crystal & space group & theory & remark & result \\
\hline
Ti₁₂Ga₃Ge & Pmmm, #47 & DFT-r2SCAN & - & Vzz at the Ge nucleus -1.35 ×10²¹ V/m²; quadrupole asymmetry parameter for germanium 0.17; magnitude of the Ge quadrupole coupling constant 6.38 MHz; highest Ge NQR frequency 1.06 MHz \\
HfP₂S₆ & Fdd2, #43 & r2SCAN+rVV10 & - & average electron effective mass 1.80 m_e \\
MnNi₃Ge₂ & P6₃/mmc, #194 & DFT-r2SCAN & - & Ge 4p orbital occupancy per atom 3.2; centre of gravity of the occupied Ge 4p states with respect to the Fermi energy -4.70 eV \\
Pt12Cu3Al & P4/mmm & DFT-r2SCAN & - & real part of the dielectric constant at a wavelength of 633 nm -18; imaginary part of the dielectric function at 633 nm 22 \\
CoPt3 & C2/m & DFT-r2SCAN & - & nearest-neighbour Co–Pt distance 2.69 angstrom; closest Pt–Pt contact distance 2.70 angstrom \\
CaMg₅S₆ & C2/m, #12 & DFT-r2SCAN & - & electron effective mass for density of states calculations 0.75 m_e; NC (300 K) 1.6e+19 per cm³; energy offset of the second conduction band from the first 0.22 eV; effective mass of holes 1.1 m_e; hole DOS mass mdh 1.9 m_e; 300 K effective density of valence-band states NV 6.4e+19 per cm³ \\
La₂Fe₃Ge₅ & C2/m, #12 & DFT-r2SCAN & - & ΔEf -0.4 eV per atom \\
MgCo₄Ga₃ & R-3m, #166 & DFT-r2SCAN & metallic, and in good metals electrons carry most of the heat & bulk modulus divided by modulus of rigidity 1.43; longitudinal sound velocity vL 5.65 km s⁻¹; transverse sound velocity 3.40 km s⁻¹; average sound speed v_avg 3.76 km s⁻¹; Debye temperature (ΘD) 488 K; minimal lattice thermal conductivity (k_min) 1.3 W/mK \\
BaCaSn & P4/nmm, #129 & DFT-r2SCAN & - & electronic band gap at the r2SCAN level without SOC 0.45 eV \\
LaNi₄Al & Cmmm, #65 & DFT-r2SCAN & - & perceptual lightness L* 82; a* coordinate in CIELAB color space 0.00; CIELAB b* (+ yellow, − blue) 5; CIELAB chroma C* 5 \\
AgTi₆S₁₂ & C2/m, #12 & DFT-r2SCAN & - & V/N 20 Å³ per atom \\
HfZr₂Ir₂In₃ & Amm2, #38 & DFT-r2SCAN & - & reflectivity at 450 nm 53 %; reflectivity at 550 nm 59 %; reflectivity at 633 nm 57 %; reflectivity at 650 nm 57 % \\
Ba₄Ge₅Si₂ & P2/m, #10 & DFT-r2SCAN & - & elastic constant C44 34.0 GPa; elastic constant C55 27.0 GPa; elastic constant C66 35.3 GPa; elastic constant C15 -0.5 GPa; elastic constant C25 -3.3 GPa; elastic constant C35 0.7 GPa \\
SrMg₉Ga₂ & I4₁/amd, #141 & DFT-r2SCAN & - & volume-normalised absorption cross-section of a small spherical particle in water over 400–700 nm 9.5 μm²/μm³; volume-normalised absorption cross-section of a small spherical particle in water over 700–1350 nm 2.4 μm²/μm³ \\
SnSb₁₁ & P3m1, #156 & r2SCAN+rVV10 & - & real part of the dielectric constant at a wavelength of 633 nm -14; imaginary part of the dielectric function at 633 nm 51 \\
C₆H₄N₄O₂Zn & P2₁2₁2₁, #19 & DFT-HSE06 & - & calculated minimum direct band gap 4.32 eV; calculated Eg^SOC 4.29 eV \\
K2CeSc2S6 & C2/m & r2SCAN+rVV10 shifted to the HSE06 gap & - & refractive index in the long-wavelength limit 2.26; high-frequency dielectric constant 5.10; n(589 nm) 2.42; long-wavelength birefringence 0.241; Δn at 589 nm 0.345; direct optical absorption onset E_onset at 1 μm⁻¹ 2.82 eV \\
C26H32Cl2N4NiO2 & P-1 & r2SCAN+rVV10 & - & V/N 9 Å³ per atom \\
Sn₃AsSe₂ & C2/c, #15 & r2SCAN+rVV10 & - & DOS at the Fermi level (SOC included) 0.37 per eV per atom \\
Hg₄TeS₃ & Pmn2₁, #31 & DFT-HSE06 & - & calculated minimum direct band gap 0.28 eV; calculated Eg^SOC 0.20 eV; calculated direct gap Eg,dir with spin-orbit coupling included 0.20 eV \\
RaPuCl₆ & R-3, #148 & r2SCAN+rVV10 & - & nearest-neighbour Pu–Cl distance 2.60 angstrom; nearest-neighbour Ra–Cl distance 3.18 angstrom \\
C22H12S & P21 & r2SCAN+rVV10 shifted to the HSE06 gap & - & calculated E_onset − Eg 0.11 eV; direct optical absorption onset E_onset at 10 μm⁻¹ 2.60 eV; α at 589 nm (direct transitions only) 0.00 per μm; limiting efficiency of a 0.5-micrometre-thick solar cell based on the direct absorption spectrum 9.1 % \\
K₃CoH₆ & Pnma, #62 & DFT-r2SCAN & - & electron effective mass along b 0.64 m_e; electron m* (∥ c) 1.4 m_e; electron m* (∥ a) 2.4 m_e \\
rock salt rubidium iodide & Fm-3m, #225 & r2SCAN + spin-orbit coupling & - & valence-band split-off energy 1.00 eV; spin-splitting energy ΔE (VB) 0.00 meV; spin-splitting coefficient αVB 0.00 eV Å; CB spin splitting 0.00 meV; CB spin-splitting coefficient α 0.00 eV Å \\